GGA-PBE predicts that LiBa₂YPb₂ [P4̄m2, no. 115] has a density of 6.00 g/cm³, an energy above competing phases of 8 meV/atom, a cohesive energy of 3.12 eV/atom and a states at Fermi level of 0.02 per eV per atom.